DFT results

- rutile TiO₂, Zn_Ti, charge -1, spin 1/2, about Cs symmetry, nucleus: Ti with 6 O at 1.85 to 2.09 Å, 2.09 Å from the atom with the most spin: r2SCAN on HSE06 geometries (remark: this charge is never the stable one) quadrupole coupling eQVzz/h of ⁴⁷Ti -10.6 MHz, net spin on the atom (in its Voronoi cell) -0.027 electrons